First-principles data

We ran DD-RSH-CAM with spin-orbit coupling on AlAsSe$_{3}$ (space group Cmc2$_{1}$, orthorhombic) and found that its computed excess of the least direct gap over the band gap by DD-RSH-CAM is 0.31 eV.

We ran DD-RSH-CAM with spin-orbit coupling on SbAsO$_{4}$ (space group P2$_{1}$/m, monoclinic) and found that its computed excess of the least direct gap over the band gap by DD-RSH-CAM is 0.28 eV.

When MgSe (space group P63/mmc) is calculated with DD-RSH-CAM with spin-orbit coupling, the computed excess of the least direct gap over the band gap by DD-RSH-CAM is 0.00 eV.

We ran DD-RSH-CAM on NaLiS (space group P6$_{3}$/mmc, hexagonal) and found that its computed excess of the least direct gap over the band gap by DD-RSH-CAM is 0.00 eV.

We ran DD-RSH-CAM with spin-orbit coupling on Mg$_{3}$InSb$_{3}$ (space group C222$_{1}$, orthorhombic) and found that its computed excess of the least direct gap over the band gap by DD-RSH-CAM is 0.00 eV.

When Cs2LiAlP2 (space group Ibam) is calculated with DD-RSH-CAM with spin-orbit coupling, the computed excess of the least direct gap over the band gap by DD-RSH-CAM is 0.18 eV.

When CaAg$_{2}$S$_{2}$ (space group P$\bar{3}$m1, trigonal) is calculated with DD-RSH-CAM with spin-orbit coupling, the computed excess of the least direct gap over the band gap by DD-RSH-CAM is 0.00 eV.

When alpha-BiB$_{3}$O$_{6}$ is calculated with DD-RSH-CAM with spin-orbit coupling, the computed excess of the least direct gap over the band gap by DD-RSH-CAM is 0.17 eV.